DFT results

Compound  Symmetry  Case  Method  Remark  Result
orthorhombic SnSi5  Imm2  -  LDA  doubtful: the gap is so narrow that the bands may be inverted  electron effective mass 0.26 m0
Zr3Ga  P63/mmc  -  r²SCAN  -  volume per atom 20.6 Å³/atom
orthorhombic TaNb5As2P4  Imm2  -3% biaxial strain parallel to (001)  PBEsol  -  calculated E_g 0.00 eV
monoclinic Cu5Sn  C2  -  AM05  doubtful: it includes the strain energy of another functional's geometry  enthalpy of formation 0.00 eV per atom
tetragonal Ga4PAs2Sb  P-4m2  -  PBEsol  -  electron effective mass 0.03 m0
CdZnO2  I-42d  -  PBEsol  -  minimum optical phonon frequency ω_min at the Γ point (imaginary modes negative) 85.82 cm^-1
hexagonal MgYAu2  P6_3/mmc  -  PBEsol+SOC  -  calculated E_g 0.00 eV
orthorhombic Ag4Au2TaNbSe4S4  Pmm2  -  PBEsol  -  harmonic average of the effective mass of holes over crystal directions 0.571 m0; Voigt–Reuss–Hill shear modulus 15.14 GPa; polycrystalline Young's modulus (Hill) 39.06 GPa; maximum zone-centre vibrational frequency of the computational cell 381.6 cm^-1; E_mix (ref. Ag4Au2TaNbS8 and Ag4Au2TaNbSe8, both P-4m2) -3.619 meV/atom; ν_H 0.290